Calculations on Al₃Os₂ (space group I4/mmm, no. 139) (0.2 at.% excess Al) with RPBE + transition-state theory with r2SCAN vibrations (remark: the same calculation in r2SCAN missed its lab check on diffusion in compounds; uses lower magnetic states in which it wasn't relaxed; a lower path may exist) yield an Arrhenius activation energy of the basal-plane mass-transport diffusion coefficient of Al (not the tracer coefficient) at 300 °C of 2.63 eV, a log10 of the mass-transport (not tracer) diffusion coefficient of Al in cm²/s at 100 °C in the basal plane of -42.1, a log10 of the mass-transport (not tracer) diffusion coefficient of Al in cm²/s at 300 °C in the basal plane of -29.7 and a log10 of the mass-transport (not tracer) diffusion coefficient of Al in cm²/s at 400 °C in the basal plane of -26.3. Calculations on Cu3Al (space group Pmmn) (0.2 at.% excess Cu, with the a axis shorter than b) with RPBE + transition-state theory with r2SCAN vibrations (remark: the same calculation in r2SCAN missed its lab check on diffusion in compounds; leaves out a mechanism that could be faster; a lower path may exist) yield an Ea of the net-transport (non-tracer) diffusivity of Al along b at 300 °C of 2.11 eV, a log₁₀ of the b-axis Al diffusivity for net mass transport (not the tracer diffusivity) in cm²/s at 100 °C of -27.5, a log₁₀ of the b-axis Al diffusivity for net mass transport (not the tracer diffusivity) in cm²/s at 300 °C of -18.1 and a log₁₀ of the b-axis Al diffusivity for net mass transport (not the tracer diffusivity) in cm²/s at 400 °C of -15.4. With r2SCAN + transition-state theory with r2SCAN vibrations, we obtain for Al3Sc (space group Pm-3m) (0.2 at.% excess Sc) (remark: this method missed its lab check on diffusion in compounds; a lower path may exist) an Arrhenius activation energy of the Al net-transport diffusion coefficient (not the tracer one) at 300 °C of 1.87 eV, a lg D of Al at 100 °C, mass-transport diffusivity rather than tracer diffusivity, D in cm² s⁻¹ of -27.8, a lg D of Al at 300 °C, mass-transport diffusivity rather than tracer diffusivity, D in cm² s⁻¹ of -19.0, a lg D of Al at 400 °C, mass-transport diffusivity rather than tracer diffusivity, D in cm² s⁻¹ of -16.5, a pre-exponential term D0 of Al diffusion (net transport, not tracer) of 0.003 cm²/s and a ΔV* for Al diffusion (net transport, not tracer) of 0.99 atomic volumes. With PBEsol + transition-state theory with r2SCAN vibrations, we obtain for AlRh (space group Pm3̄m, no. 221) (0.2 at.% excess Al) (remark: the same calculation in r2SCAN missed its lab check on diffusion in compounds; a lower path may exist) an Arrhenius activation energy of the Al net-transport diffusion coefficient (not the tracer one) at 300 °C of 4.00 eV, a lg D of Al at 100 °C, mass-transport diffusivity rather than tracer diffusivity, D in cm² s⁻¹ of -55.4, a lg D of Al at 300 °C, mass-transport diffusivity rather than tracer diffusivity, D in cm² s⁻¹ of -36.5 and a lg D of Al at 400 °C, mass-transport diffusivity rather than tracer diffusivity, D in cm² s⁻¹ of -31.3. Calculations on Al₃Pd₂ (space group P3̄m1, no. 164) (0.2 at.% excess Pd) with PBEsol + transition-state theory with r2SCAN vibrations (remark: the same calculation in r2SCAN missed its lab check on diffusion in compounds; a lower path may exist) yield an Arrhenius activation energy of the c-axis mass-transport diffusion coefficient of Al (not the tracer coefficient) at 300 °C of 1.23 eV, a log10 of the mass-transport (non-tracer) diffusion coefficient of Al along the c axis in cm²/s at 100 °C of -15.9, a log10 of the mass-transport (non-tracer) diffusion coefficient of Al along the c axis in cm²/s at 300 °C of -10.1 and a log10 of the mass-transport (non-tracer) diffusion coefficient of Al along the c axis in cm²/s at 400 °C of -8.5. With PBEsol + transition-state theory with r2SCAN vibrations, we obtain for Al₃Zr (space group I4/mmm, no. 139) (stoichiometric crystal, D023 structure) (remark: the same calculation in r2SCAN missed its lab check on diffusion in compounds; a lower path may exist) an Arrhenius activation energy of the basal-plane mass-transport diffusion coefficient of Al (not the tracer coefficient) at 300 °C of 2.58 eV, a log10 of the mass-transport (not tracer) diffusion coefficient of Al in cm²/s at 100 °C in the basal plane of -36.7, a log10 of the mass-transport (not tracer) diffusion coefficient of Al in cm²/s at 300 °C in the basal plane of -24.6 and a log10 of the mass-transport (not tracer) diffusion coefficient of Al in cm²/s at 400 °C in the basal plane of -21.3. With RPBE + transition-state theory with r2SCAN vibrations, we obtain for Al₃Zr₄ (space group P6/mmm, no. 191) (stoichiometric crystal) (remark: the same calculation in r2SCAN missed its lab check on diffusion in compounds; leaves out a mechanism that could be faster; a lower path may exist) an Arrhenius activation energy of the basal-plane mass-transport diffusion coefficient of Al (not the tracer coefficient) at 300 °C of 2.93 eV, a log10 of the mass-transport (not tracer) diffusion coefficient of Al in cm²/s at 100 °C in the basal plane of -40.9, a log10 of the mass-transport (not tracer) diffusion coefficient of Al in cm²/s at 300 °C in the basal plane of -27.1 and a log10 of the mass-transport (not tracer) diffusion coefficient of Al in cm²/s at 400 °C in the basal plane of -23.3. Calculations on Al₂Lu (space group Fd3̄m, no. 227) (0.2 at.% excess Al) with PBEsol + transition-state theory with r2SCAN vibrations (remark: the same calculation in r2SCAN missed its lab check on diffusion in compounds; a lower path may exist) yield an Arrhenius activation energy of the Al net-transport diffusion coefficient (not the tracer one) at 300 °C of 2.79 eV, a lg D of Al at 100 °C, mass-transport diffusivity rather than tracer diffusivity, D in cm² s⁻¹ of -36.7, a lg D of Al at 300 °C, mass-transport diffusivity rather than tracer diffusivity, D in cm² s⁻¹ of -24.4 and a lg D of Al at 400 °C, mass-transport diffusivity rather than tracer diffusivity, D in cm² s⁻¹ of -20.8. With RPBE + transition-state theory with r2SCAN vibrations, we obtain for Pt2Al3 (space group P-3m1) (0.2 at.% excess Pt) (remark: the same calculation in r2SCAN missed its lab check on diffusion in compounds; a lower path may exist) an Arrhenius activation energy of the basal-plane mass-transport diffusion coefficient of Al (not the tracer coefficient) at 300 °C of 1.64 eV, a log10 of the mass-transport (not tracer) diffusion coefficient of Al in cm²/s at 100 °C in the basal plane of -25.3, a log10 of the mass-transport (not tracer) diffusion coefficient of Al in cm²/s at 300 °C in the basal plane of -17.6 and a log10 of the mass-transport (not tracer) diffusion coefficient of Al in cm²/s at 400 °C in the basal plane of -15.4. With PBEsol + transition-state theory with r2SCAN vibrations, we obtain for AlPd (space group P2₁3, no. 198) (0.2 at.% excess Al) (remark: the same calculation in r2SCAN missed its lab check on diffusion in compounds) an Arrhenius activation energy of the Al net-transport diffusion coefficient (not the tracer one) at 300 °C of 3.15 eV, a lg D of Al at 100 °C, mass-transport diffusivity rather than tracer diffusivity, D in cm² s⁻¹ of -43.4, a lg D of Al at 300 °C, mass-transport diffusivity rather than tracer diffusivity, D in cm² s⁻¹ of -28.7 and a lg D of Al at 400 °C, mass-transport diffusivity rather than tracer diffusivity, D in cm² s⁻¹ of -24.6. With r2SCAN + transition-state theory with r2SCAN vibrations, we obtain for Al₂Sc (space group Fd3̄m, no. 227) (0.2 at.% excess Al) (remark: this method missed its lab check on diffusion in compounds; a lower path may exist) an Arrhenius activation energy of the Al net-transport diffusion coefficient (not the tracer one) at 300 °C of 2.74 eV, a lg D of Al at 100 °C, mass-transport diffusivity rather than tracer diffusivity, D in cm² s⁻¹ of -36.1, a lg D of Al at 300 °C, mass-transport diffusivity rather than tracer diffusivity, D in cm² s⁻¹ of -24.2, a lg D of Al at 400 °C, mass-transport diffusivity rather than tracer diffusivity, D in cm² s⁻¹ of -20.6, a pre-exponential term D0 of Al diffusion (net transport, not tracer) of 0.8 cm²/s and a ΔV* for Al diffusion (net transport, not tracer) of 0.76 atomic volumes. Calculations on Zr3Al (space group Pm-3m) (0.2 at.% excess Al) with RPBE + transition-state theory with r2SCAN vibrations (remark: the same calculation in r2SCAN missed its lab check on diffusion in compounds; leaves out a mechanism that could be faster; a lower path may exist) yield an Arrhenius activation energy of the Al net-transport diffusion coefficient (not the tracer one) at 300 °C of 2.62 eV, a lg D of Al at 100 °C, mass-transport diffusivity rather than tracer diffusivity, D in cm² s⁻¹ of -39.1, a lg D of Al at 300 °C, mass-transport diffusivity rather than tracer diffusivity, D in cm² s⁻¹ of -26.7 and a lg D of Al at 400 °C, mass-transport diffusivity rather than tracer diffusivity, D in cm² s⁻¹ of -23.3. Calculations on AlZr (space group Cmcm, no. 63) (0.2 at.% excess Zr) with r2SCAN + transition-state theory with r2SCAN vibrations (remark: this method missed its lab check on diffusion in compounds; a lower path may exist) yield an Arrhenius activation energy of the a-axis net-transport diffusion coefficient (not the tracer one) of Al at 300 °C of 2.98 eV, a log10 of the mass-transport (non-tracer) diffusion coefficient of Al along the a axis in cm²/s at 100 °C of -43.8, a log10 of the mass-transport (non-tracer) diffusion coefficient of Al along the a axis in cm²/s at 300 °C of -29.7, a log10 of the mass-transport (non-tracer) diffusion coefficient of Al along the a axis in cm²/s at 400 °C of -25.8, an Arrhenius prefactor of the a-axis net-transport (non-tracer) diffusivity of Al of 0.0003 cm²/s and an a-axis diffusion activation volume of Al for net transport, not tracer diffusion of 0.61 atomic volumes. With RPBE + transition-state theory with r2SCAN vibrations, we obtain for Al₄Ca (space group I4/mmm, no. 139) (0.2 at.% excess Al) (remark: the same calculation in r2SCAN missed its lab check on diffusion in compounds; a lower path may exist) an Arrhenius activation energy of the basal-plane mass-transport diffusion coefficient of Al (not the tracer coefficient) at 300 °C of 0.82 eV, a log10 of the mass-transport (not tracer) diffusion coefficient of Al in cm²/s at 100 °C in the basal plane of -13.9, a log10 of the mass-transport (not tracer) diffusion coefficient of Al in cm²/s at 300 °C in the basal plane of -10.1 and a log10 of the mass-transport (not tracer) diffusion coefficient of Al in cm²/s at 400 °C in the basal plane of -9.0. Calculations on Al₅W (space group P6₃22, no. 182) (stoichiometric crystal) with RPBE + transition-state theory with r2SCAN vibrations (remark: the same calculation in r2SCAN missed its lab check on diffusion in compounds; a lower path may exist) yield an Arrhenius activation energy of the c-axis mass-transport diffusion coefficient of Al (not the tracer coefficient) at 300 °C of 1.98 eV, a log10 of the mass-transport (non-tracer) diffusion coefficient of Al along the c axis in cm²/s at 100 °C of -27.9, a log10 of the mass-transport (non-tracer) diffusion coefficient of Al along the c axis in cm²/s at 300 °C of -18.5 and a log10 of the mass-transport (non-tracer) diffusion coefficient of Al along the c axis in cm²/s at 400 °C of -15.9. With PBEsol + transition-state theory with r2SCAN vibrations, we obtain for Al₂Ti (space group Cmmm, no. 65) (0.2 at.% excess Ti, with the a axis shorter than b) (remark: the same calculation in r2SCAN missed its lab check on diffusion in compounds; a lower path may exist) an Arrhenius activation energy of the a-axis net-transport diffusion coefficient (not the tracer one) of Al at 300 °C of 2.43 eV, a log10 of the mass-transport (non-tracer) diffusion coefficient of Al along the a axis in cm²/s at 100 °C of -35.2, a log10 of the mass-transport (non-tracer) diffusion coefficient of Al along the a axis in cm²/s at 300 °C of -23.8 and a log10 of the mass-transport (non-tracer) diffusion coefficient of Al along the a axis in cm²/s at 400 °C of -20.6. With PBEsol + transition-state theory with r2SCAN vibrations, we obtain for CuAl (space group C2/m) (0.2 at.% excess Al, cell with β = 125°) (remark: the same calculation in r2SCAN missed its lab check on diffusion in compounds; leaves out a mechanism that could be faster; a lower path may exist) an Arrhenius activation energy of the c-axis mass-transport diffusion coefficient of Al (not the tracer coefficient) at 300 °C of 1.75 eV, a log10 of the mass-transport (non-tracer) diffusion coefficient of Al along the c axis in cm²/s at 100 °C of -24.5, a log10 of the mass-transport (non-tracer) diffusion coefficient of Al along the c axis in cm²/s at 300 °C of -16.9 and a log10 of the mass-transport (non-tracer) diffusion coefficient of Al along the c axis in cm²/s at 400 °C of -14.6. Calculations on Al3Nb (space group I4/mmm) (0.2 at.% excess Nb, D022 structure) with RPBE + transition-state theory with r2SCAN vibrations (remark: the same calculation in r2SCAN missed its lab check on diffusion in compounds; leaves out a mechanism that could be faster; a lower path may exist) yield an Arrhenius activation energy of the c-axis mass-transport diffusion coefficient of Al (not the tracer coefficient) at 300 °C of 2.52 eV, a log10 of the mass-transport (non-tracer) diffusion coefficient of Al along the c axis in cm²/s at 100 °C of -35.5, a log10 of the mass-transport (non-tracer) diffusion coefficient of Al along the c axis in cm²/s at 300 °C of -23.7 and a log10 of the mass-transport (non-tracer) diffusion coefficient of Al along the c axis in cm²/s at 400 °C of -20.4.